Simulation summary

crystal	symmetry	system	theory	result	lab value
Al₅Ni₄Co	P4/mmm	-	MEAM (force field)	bulk elastic modulus 158 GPa	-
Ga₂CO(11-20)	P3m1	10.0 Å film	DFT-PBE	average nearest-neighbor distance ⟨dNN⟩ 1.947 angstrom; z_max − z_min of the slab's atomic positions 8.714 angstrom; min. internuclear distance 1.904 angstrom	-
ReCrO₄	P-43m	-	DFT-PBEsol	net magnetization 0.8 μB/atom	-
ordered Sn₀.₅Ge₀.₂₅Si₀.₂₅(11-20)	P3m1	6.4 Å film, hydrogen-capped	DFT-PBEsol	conduction band minimum below the vacuum level 3.5 eV	-
Au3Li	Pm-3m	(111) surface, 6.9 Å film	DFT-PBE	computed electronic band gap 0.0 eV	-
Bi3Sb3Se8S	-	sheet	PBE+D3(BJ)	IP 5.6 eV	-
alpha-quartz SiO₂	-	-	DFT-PBEsol	heat of formation -2.9 eV per atom	formation enthalpy -911 kJ/mol (α quartz, 298.15 K)
TlLaMg	P-62m	-	PET-OMat-S (machine-learned potential)	modulus of rigidity (Hill average) 28.55 GPa; E_VRH 70.59 GPa; second-order elastic constant C11 72.28 GPa; second-order elastic constant C12 28.44 GPa; second-order elastic constant C13 29.68 GPa; second-order elastic constant C33 82.20 GPa	-